Calculated properties

- C-type yttrium sesquioxide, oxygen divacancy (v_O–v_O), charge -1, spin 1/2, about C2 symmetry, nucleus: O with 4 Y at 2.22 to 2.30 Å, 4.54 Å from the atom with the most spin, mean of 2 alike: r²SCAN on HSE06 geometries e²qQ/h for ¹⁷O -1.06 MHz, Voronoi atomic spin population ρ 0.032 electrons
- an isolated pair of neutral Cu and Hg atoms, lowest electronic state found, head-on collision, by centre-of-mass energy: scalar-relativistic PBE0 (remark: not checked against measurements) r_min(E = 1000 eV) 0.666 Å, r_min(E = 3000 eV) 0.4903 Å
- amorphous In-Ga-O with In:Ga = 1:5, O atom (bonded to 1 In and 2 Ga; 3.34 Å from the defect) at an O vacancy (charge +2; the missing O was bonded to 3 Ga; nearest metals Ga at 2.1 Å, Ga at 2.6 Å, Ga at 2.7 Å, Ga at 3.1 Å and Ga at 3.4 Å): DFT (r2SCAN) (remark: not checked against measurements; a learned potential made the glass; includes a lasting rearrangement of the glass; without the cell's charged background, about 0.2 eV higher per unit of positive charge; with the core hole its sign may differ) initial-state O 1s core-level binding energy shift relative to the O average in the defect-free film -0.42 eV, initial-state O 1s core-level binding energy shift relative to the same atom in the defect-free structure -0.10 eV
- diamond-cubic Ge (Fd-3m), Se on Ge's site: DD-RSH-CAM (remark: an unsure finite-size correction; this method missed its lab check on levels) ZPL (h⁺ capture at q = 0) 0.50 eV
- methylated amorphous SiO2 with 2.8 Si-CH3/nm² and 1.4 OH/nm² (model of SiOCH), reaction C4H10O3P* + H2O → BuPO3H2 + OH* at a full inhibitor layer of butylphosphonic acid (bound by BuPO3H2 + OH* → PC4H10O3* + H2O; 0.7 per nm²), A = 1.45 nm² per cell: optB88-vdW//r²SCAN+rVV10 (remark: r2SCAN+rVV10 missed its lab check on layers' densities and losses; one patch of a glass that a learned potential made; the slab may have a lower form) overall reaction energy, separated reactants to separated products 0.73 eV
- single Cu adatom on Ta(110) covered by one pseudomorphic W layer: RPBE (remark: the same calculation in r2SCAN+rVV10 missed its lab check on metal adatoms; the added element's arrangement is assumed) Ead, free-atom reference (negative for exothermic adsorption) -3.017 eV
- heavily antimony-doped 3C-SiC (F-43m) with 0.926% carbon-site substitution (4.5×10²⁰ cm⁻³), periodic dopants in charge state q = 0, undoped lattice parameters from r2SCAN, w/o SOC: LAK on r²SCAN geometries (remark: not checked against measurements) Fermi level relative to the conduction band minimum of the undoped host at the same electron concentration with a jellium background 0.296 eV
- CH2F2 on Si(100)-(2×1) with each dimer atom capped by a single H, adsorbed without dissociation, 0.85/nm²: RPBE-D3//r²SCAN+rVV10 (remark: not checked against measurements) adsorption energy E_ads (negative = exothermic) -0.12 eV